DFT results

formula  space group  case  functional  remark  result
Cu2ZnPbS4  No. 40  -  PET-MAD-S 1.6 (machine-learned potential)  -  bulk modulus B0 52 GPa
C17H15AsO4  No. 1  -  r2SCAN+D3(BJ)  -  hole effective mass mh* harmonically averaged over directions 2.837 m_0
Ni5Cu4Ge2Sb  P3m1  -  r2SCAN  doubtful: the cells may differ in a second way, such as a distortion that only some of them made, so their differences needn't come from the stated change  DOS near EF (about ±0.4 eV) 0.465 states/eV per atom
Na3RhO4  I4/mmm  -  MACE-MPA-0 (machine-learned potential)  -  bulk modulus B0 56 GPa
CdSnSeTe  -  freestanding sheet, +2% in-plane biaxial strain  PET-OMat-S (machine-learned potential)  -  lowest ω_opt(Γ) (< 0 if imaginary) 22.58 cm⁻¹
Pb4STe3  No. 166  under biaxial strain of +1.5% in the (0001) plane  PBEsol  -  electron band mass 0.28 m_0
Mn3Ge  Pm-3n  -  rev-vdW-DF2  -  E_f 0.0 eV atom⁻¹
Rb3VSeTe3  No. 160  -  r2SCAN  -  D_calc 3.906 g/cm³; average distance from each atom to its closest neighbor 2.763 angstrom; unit cell dimension a 12.48 angstrom; c 7.272 angstrom; mean V-site bond distance (CN = 4) 2.457 angstrom
InCuFe2S4  No. 121  -  MACE-MPA-0 (machine-learned potential)  -  E_f -0.3 eV atom⁻¹
Hf3TaAl2C2  P3m1  -  LAK  -  DOS near EF (about ±0.4 eV) 0.281 states/eV per atom
BaLaFeSnO6  Pc  no spin  PBEsol  -  volume 12 Å³ per atom
VSnSe4  C2/m  -  HSE06  -  maximum local spin moment 1.753 μB
Sn7Ge7Si2  No. 156  -  SevenNet-l3i5 (machine-learned potential)  -  elastic stiffness c44 16.28 GPa; Poisson's ratio (Hill) 0.343; empirically predicted hardness HV 2.770 GPa; vL (polycrystal) 3.870 km s⁻¹; polycrystalline shear wave velocity 1.894 km s⁻¹; Debye temperature from elastic wave velocities 207.8 K
SnSbSe2  No. 11  under biaxial strain of -1% in the (001) plane  SevenNet-l3i5 (machine-learned potential)  -  energy relative to the unstrained structure 0.460 meV/atom; half-trace of the in-plane stress tensor (compression negative) -0.268 GPa
InGa2  No. 139  under uniaxial strain of +2% in the [100] direction  HSEsol  doubtful: differences from other cells or methods may come from unequal k-meshes, smearings or other settings  volume 20 Å³ per atom
Fe2AlGe  Fmm2  spins alternating (001) planes  BEEF-vdW  -  DOS near EF (about ±0.4 eV) 0.898 states/eV per atom; maximum local spin moment 0.097 μB
MgSc3O  No. 65  -  SevenNet-0 (machine-learned potential)  -  Debye temperature from elastic wave velocities 388.9 K
Sr2TeSeV4O16  C2/m  at 6 GPa  r2SCAN  -  volume 13 Å³ per atom
Ta4IrZn3  No. 47  -  HSE06  -  calculated electronic band gap 0.0 eV
MnIn  No. 123  -  LDA  -  DOS near EF (about ±0.2 eV) 0.873 states/eV per atom; average Fermi velocity 3.648 10⁵ m/s; spin polarization ratio near the Fermi energy -44.53 %; maximum local spin moment 3.335 μB
Li2AgAsSeS3  No. 8  -  PBEsol  -  unit cell dimension a 8.006 angstrom; lattice parameter b 7.908 angstrom; c 6.665 angstrom; D_calc 3.637 g/cm³; average distance from each atom to its closest neighbor 2.305 angstrom; conventional unit cell angle β 126.4 deg
YGaN2  No. 156  -  AM05  -  calculated electronic band gap 1.4 eV
NbW4Cr5  No. 123  -  r2SCAN  -  DOS near EF (about ±0.2 eV) 0.605 states/eV per atom; Hill shear modulus 125.7 GPa; E_VRH 327.9 GPa; elastic stiffness c11 517.3 GPa; elastic stiffness c12 160.4 GPa; elastic stiffness c13 162.9 GPa
Nb3MnFe2  No. 123  -  PBEsol  -  bulk modulus B0 225 GPa